Q: What does MACE-MPA-0 (machine-learned potential) give for Ru7Si4 (space group P-6m2)?
A: The shear modulus (Hill average) is 50.62 GPa, the Young's modulus (Hill average) is 142.3 GPa, the elastic constant C11 is 358.4 GPa, the elastic constant C12 is 279.7 GPa, the elastic constant C13 is 192.3 GPa and the elastic constant C33 is 283.3 GPa.

Q: What does SevenNet-0 (machine-learned potential) give for Cs2YTa2O8 (space group P4/mmm)?
A: The shear modulus (Hill average) is 19.89 GPa, the Young's modulus (Hill average) is 53.30 GPa, the elastic constant C11 is 176.8 GPa, the elastic constant C12 is 8.90 GPa, the elastic constant C13 is 27.14 GPa and the elastic constant C33 is 63.67 GPa.

Q: What does PET-OMat-S (machine-learned potential) give for Nb3TaCo12 (space group P4/mmm)?
A: The shear modulus (Hill average) is 111.5 GPa, the Young's modulus (Hill average) is 283.3 GPa, the elastic constant C11 is 299.1 GPa, the elastic constant C12 is 158.8 GPa, the elastic constant C13 is 159.4 GPa and the elastic constant C33 is 299.3 GPa.

Task: estimate the PET-OMat-S+D3(BJ) (machine-learned potential) result for PF5 (space group I4/m).
Answer: shear modulus (Hill average) 13.58 GPa, Young's modulus (Hill average) 33.59 GPa, elastic constant C11 15.49 GPa, elastic constant C12 12.45 GPa, elastic constant C13 4.48 GPa and elastic constant C33 188.0 GPa

Task: estimate the PET-MAD-S 1.6 (machine-learned potential) result for NbW2Mo (space group Pm).
Answer: shear modulus (Hill average) 94.64 GPa, Young's modulus (Hill average) 243.6 GPa, Poisson's ratio (Hill average) 0.287, longitudinal speed of sound in a polycrystal 4.737 km/s, transverse speed of sound in a polycrystal 2.590 km/s and elastic Debye temperature 338.6 K

Task: estimate the GFN1-xTB (tight binding) result for Ga2Al3P3As2 (space group R3m).
Answer: shear modulus (Hill average) 34.36 GPa, Young's modulus (Hill average) 87.82 GPa, elastic constant C11 119.3 GPa, elastic constant C12 43.29 GPa, elastic constant C13 35.30 GPa and elastic constant C33 127.1 GPa

Task: estimate the MACE-MPA-0 (machine-learned potential) result for CaLaMn2O6 (space group Fm-3m).
Answer: shear modulus (Hill average) 94.88 GPa, Young's modulus (Hill average) 242.0 GPa, elastic constant C11 299.5 GPa, elastic constant C12 119.8 GPa, elastic constant C44 98.39 GPa and Poisson's ratio (Hill average) 0.276

Task: estimate the GFN1-xTB (tight binding) result for Si3Ge5 (space group P-43m).
Answer: shear modulus (Hill average) 37.45 GPa, Young's modulus (Hill average) 96.15 GPa, elastic constant C11 110.9 GPa, elastic constant C12 55.74 GPa, elastic constant C44 45.97 GPa and Poisson's ratio (Hill average) 0.284